Computed values

According to PET-MAD-S 1.6 (machine-learned potential), a neutral barium antisite on the titanium site (BaTi) in Ba₂Ti₂O₅ (P4/mmm, #123) (36-atom cell, from the pure elements) has an E_form of 1.56 eV.
According to hybrid DFT (HSE06), a neutral hafnium-site vacancy (VHf) (8-fold site) in a sheet of Hf₃Se₂ (20-atom cell) has a computed energy gap between occupied and unoccupied states of 0.000 eV.